Computed values

Ba2ReH7 in Cm, +1.6% biaxial strain in the (001) plane, other dimensions held by r²SCAN => softest optical mode frequency at q = 0 (negative if unstable) -45.65 1/cm, orientationally averaged electronic relative permittivity ε$_r$,∞ 4.135, n$_{avg}$ (long-wavelength limit, mean over directions) 2.034
Hf1 S1 Se1 in P3m1, No. 156, -2.4% (0001) biaxial strain by r2SCAN+D3(BJ) => unit-cell parameter a 3.602 Å, length of lattice vector c 18.31 Å, crystal density 7.011 g/cm^3, mean nearest-neighbour (NN) spacing 2.577 Å, minimum first-shell distance around Se 2.635 Å, longest Se bond length in the first coordination shell 2.648 Å
Cd1 Hg4 Se5 in I$\bar{4}$, No. 82 by PET-OMAD-S (machine-learned potential) => average volume per atom 29 A^3/atom
Al3 As3 Ga1 Sb1 in R3m, No. 160 by r²SCAN => electron effective mass m* 0.32 m_e
Al1 C1 V2 in R$\bar{3}$m, No. 166 by HSE (remark: without LO-TO splitting) => maximum zone-center phonon frequency (no LO-TO splitting) 732 1/cm
Al2 Co1 Ni1 in P4/mmm, No. 123 by GGA-PBEsol => softest optical mode frequency at q = 0 (negative if unstable) 153.7 1/cm
Rh1 Si2 in Fm$\bar{3}$m, No. 225 by r²SCAN (remark: without LO-TO splitting) => maximum zone-center phonon frequency (no LO-TO splitting) 288 1/cm
Pt4Al7Sn in P-43m by r²SCAN => average volume per atom 18 A^3/atom
Sb1 Sr1 Ti1 in I4/mmm, No. 139, -0.5% (110) biaxial strain by OFR2 => average volume per atom 27 A^3/atom
As3 Ga5 P1 Sb1 in Imm2, No. 44 by optB86b-vdW (remark: doubtful: the gap is so narrow that the bands may be inverted) => electron effective mass m* 0.02 m_e
Co3 S4 Ta1 in P$\bar{4}$3m, No. 215 by BEEF-vdW (remark: not the ground state; doubtful: the cells may be in different spin or electronic states, so their differences needn't come from the stated change) => softest optical mode frequency at q = 0 (negative if unstable) 91.84 1/cm
CoPdNi4 in P3m1, +1.2% uniaxial strain along [11-20] by PET-OMat-S (machine-learned potential) (remark: without LO-TO splitting) => maximum zone-center phonon frequency (no LO-TO splitting) 287 1/cm
F6 Fe1 Ta1 in Fm$\bar{3}$m, No. 225, uniaxial strain ∥ [001]: +2% by CHGNet 0.3.0 (machine-learned potential) (remark: without LO-TO splitting) => maximum zone-center phonon frequency (no LO-TO splitting) 494 1/cm
Ce1 O4 Sn1 in P4/nmm, No. 129, (2,2) superlattice by HSE => electron effective mass m* 0.32 m_e
As4 In5 Sb1 in I$\bar{4}$m2, No. 119 by PET-OMAD-S (machine-learned potential) => bulk modulus B$_0$ 49 GPa
Ba3 Hf1 O9 Ti1 Zr1 in P3m1, No. 156, +1% (0001) biaxial strain by HSE => computed minimum direct band gap 4.233 eV, E$_{strain}$ 2.997 meV/atom, average in-plane stress (tensile positive) 3.413 GPa